Computed values

Ir(111), with a quarter layer of O in fcc hollows (2×2), Cl atom (bonded to Ga; one of 2 alike) of intact adsorbed GaCl3, coverage 0.98 per nm² by PBEsol ΔSCF on r2SCAN+rVV10 geometries (remark: its lab check passed, but had no case like this; at best metastable, as a reacted form is lower) => Cl 2p3/2 binding energy (referenced to the Fermi level, calibrated to one measured line) 198.45 eV